Calculated properties

Formula & Space group & System & Method & Remark & Result \\
\hline
(Mg, Ge)-codoped w-GaN with Mg on 4.17% and Ge on 4.17% of cation sites & - & no applied stress, one quasirandom Ga₄₄Mg₂Ge₂N₄₈ supercell, single-domain homogeneous reversal by way of the h-BN-type structure & DFT (LDA) & the same calculation in r2SCAN+rVV10 missed its lab check; real films switch at far lower fields & forward-switching intrinsic E_c, from the steepest gradient of the energy–polarization path 41.3 MV/cm; intrinsic E_c from the steepest slope of the path (backward) 41.3 MV/cm \\
C substituting for O, with H added, near the a-Al₂O₃/a-InGa₃Zn₂O₈ interface & - & 1.0 Å from interface 1 on the amorphous InGa₃Zn₂O₈ side & HISS & one site in one model; not checked against measurements & energy required to remove the H atom to a free neutral atom at fixed defect charge -1 4.26 eV \\
ordered In₀.₅Al₀.₅P & P4̄m2, tetragonal & silver interstitial (Agᵢ) & DFT-HSE06 & a lower state may be missing; a charge may not be stable; a further charge may be stable; this method missed its lab check & highest stable charge state 1 e; q_min (lowest stable charge state) -1 e \\
reaction Ru(cymene)(chd)* + O* → Ru(cymene)* + cyclo[CH(O)CH2CH2CHCHCH]* on Ru(10-11) & - & chd: 1,3-cyclohexadiene, cymene: p-cymene & RPBE//rev-vdW-DF2 & this method puts whole depositions too far uphill & ΔE_rxn (species adsorbed separately) -2.26 eV \\